Calculated properties

According to r2SCAN, a Cr-for-Ni substitution in NiTl2OsO6 (Fm-3m) (1 in 4) (remark: not the ground state) has a cell parameter a of 7.902 Å, an average nearest-neighbor distance at the 6-coordinate dopant site of 2.031 Å and a relative variation of the volume per atom of -0.865 %.
At the BLYP level, Hg6TeSSe4 (Cm) shows a formation enthalpy of -0.3 eV atom⁻¹.